When TlI (space group Fm-3m, No. 225) is calculated with HSE06@PBE, the computed minimum vertical band gap is 2.743 eV. As measured, TlI (Cmcm) has a band gap of 2.8 eV. We ran PBEsol on PdCo2Fe (space group C2/m, No. 12) and found that its magnetic moment per atom is 1.64 μB/atom. We ran PBEsol on Ge2HfN4 (space group Pm, No. 6) and found that its atomic volume is 13.8 Å^3/atom. We ran revPBE+D3(BJ) on SnGeSSe3 (space group P3m1) (+1% uniaxial strain along [1-100]) (remark: doubtful: it relaxed to a cell whose proportions differ from the given one's by over 8%) and found that its computed energy band gap is 0.00 eV. When ZrAl3-type Pd3Mn is calculated with PBEsol (remark: doubtful: it includes the strain energy of another functional's geometry), the ΔEf is -0.16 eV atom⁻¹. We ran r2SCAN on FeB-type TiSi (biaxial ε∥ = +2.25%, (001) plane) and found that its distance from silicon to the furthest atom in its first coordination sphere is 2.770 Å and its out-of-plane strain normal to (001) is -1.097 %. When a freestanding sheet of Sn3HfSe6S2 (+1.5% equibiaxial in-plane strain) is calculated with optB86b-vdW, the me* is 0.34 mₑ. We ran PET-OMAD-S (machine-learned potential) on a freestanding sheet of WSSe (-2.4% equibiaxial in-plane strain) and found that its frequency of the lowest Γ-point optical mode (negative values denote imaginary frequencies) is 198.1 cm⁻¹. We ran PET-OMat-S (machine-learned potential) on akimotoite (MgSiO3) (space group R-3) (-3% biaxial strain in the (0001) plane) and found that its energy difference ΔE with respect to the unstrained lattice is 28.18 meV atom⁻¹ and its avg. in-plane stress (+ = tension) is -17.31 GPa. When ZnMnSb2O7 (space group C2, No. 5) (uniaxial strain ∥ [010]: +1.6%) is calculated with PBE, the magnetic moment per atom is 0.45 μB/atom. We ran PBE on Al2Ta3Ti3C4 (space group P-3m1, No. 164) (under biaxial strain of +2.4% in the (0001) plane, other dimensions fixed) and found that its mean NN distance is 2.299 Å, its shortest Ta–X distance (X in the first shell) is 2.198 Å and its distance from tantalum to the furthest atom in its first coordination sphere is 2.258 Å. When CdPbTe2 (space group R3m, No. 160) is calculated with SevenNet-l3i5 (machine-learned potential), the atomic volume is 41.9 Å^3/atom. When ordered ZnS0.5Se0.5 (space group P-4m2, No. 115) (biaxial ε∥ = +2%, (001) plane) is calculated with LAK, the atomic volume is 22.3 Å^3/atom. When Nb4CN3 (space group Cmmm, No. 65) is calculated with SevenNet-0 (machine-learned potential), the arithmetic mean of the Voigt and Reuss shear moduli is 75.08 GPa, the Hill Young's modulus EH is 206.9 GPa, the VRH Poisson's ratio is 0.378, the polycrystalline P-wave velocity is 6.950 km/s, the shear sound speed (polycrystalline) is 3.083 km/s and the elastic Debye temperature θD is 463.2 K. When NiRuPr3 (space group P63/m, No. 176) is calculated with PBE, the ΔEf is -0.13 eV atom⁻¹. We ran PBE on TaScO4 (space group Cmc21, No. 36) (biaxial ε∥ = +0.8%, (100) plane) and found that its atomic volume is 13.2 Å^3/atom.